Computed values

[r²SCAN+U] CoWO4·H2O (space group C2/m): maximum local moment m_max = 2.57 Bohr magnetons, net magnetization = 0.00 T, magnetic energy difference ΔE = E_other − EFM (lowest-energy other order) = -11 meV per magnetic atom